Calculations on Ta5Mn4Fe in P4/mmm with PBEsol yield a net magnetic moment μ of 0.05 μB per atom.

With PBEsol, we obtain for La5GaSe4 in I4/m a D(E) averaged from about 0.2 eV below to about 0.2 eV above EF of 0.487 states/eV per atom, an arithmetic mean of the Voigt and Reuss shear moduli of 35.66 GPa, an aggregate Young's modulus Y (VRH) of 91.48 GPa, an elastic modulus C11 of 151.6 GPa, an elastic modulus C12 of 39.20 GPa and an elastic modulus C13 of 18.40 GPa.

With MS-B86bl, we obtain for an Ir-on-Pt substitution (Ir_Pt) in PtTe in R-3m (1 of 14 replaced) a D(E) averaged from about 0.4 eV below to about 0.4 eV above EF of 0.455 states/eV per atom.

Calculations on Mo substituting for Pt in fluorite-type PtAl2 in Fm-3m (1 in 16) with r2SCAN yield a ΔE_sub of 4.65 eV.

Calculations on a Ge-on-Ga substitution (Ge_Ga) in In5GaTeSe5 in P3m1 (1 of 4 replaced) with r2SCAN+D3(BJ) yield a lattice parameter a of 4.046 Å, a lattice constant c of 25.23 Å, an average distance from the impurity site to the 4 nearest atoms of 2.634 Å and a change in average atomic volume of 0.598 %.

Calculations on the (001) surface of YPo in Fm-3m (9.4 Å film) with r2SCAN yield a theoretical band-gap energy of 0.00 eV.

Calculations on Be substituting for Ga in rhombohedral LaGaO3 in R-3c (1 in 6) with r2SCAN yield a net spin magnetization integrated over the cell of 1 Bohr magnetons and a largest single-site spin moment (m_max) of 0.388 Bohr magnetons.

Calculations on an As-on-Si substitution (As_Si) (4-fold site) in SrRuSi3 in I4mm (1 of 27 replaced) with PET-OMAD-S (machine-learned potential) yield a ΔE_sub of 0.00 eV.